Computed values

ordered CdGe0.5Si0.5P2 (#82) was studied in r2SCAN meta-GGA, where its D_calc equals 4.28 g/cm³, its ΔE vs. competing phases equals -1 meV/atom and its energy of cohesion equals 3.26 eV atom⁻¹.
NiF2 (#60) was studied in hybrid HSE06, quasi-harmonic to first order, where its axial TEC (1/c)(dc/dT) at 300 K from HSE06 equals 8.2 ×10⁻⁶ K⁻¹. As measured, NiF2 (rutile, P42/mnm) has a linear thermal expansion coefficient of 9 10⁻⁶/K (along c, 298 K).
ThAsS (#129) was studied in r²SCAN+rVV10, where its spectral width of the hyperbolic region equals 1.04 eV, its metric chroma (C*) equals 12, its color coordinate L* equals 64, its a* (CIE 1976 L*a*b*) equals 11, its CIE 1976 colour parameter b* equals 4 and its lowest of the three principal plasma energies equals 1.52 eV.
Within r2SCAN meta-GGA, Co3IrGe3Sb6Te3 (#148) is found to have a volume of 23 A^3/atom.